Computed values

formula  symmetry  case  functional  share of the equilibrium shape on {110} [%]
tetragonal Cd1 Hg4 Se5  I-4m2  face: (1 1 0)  r2SCAN+rVV10  0.0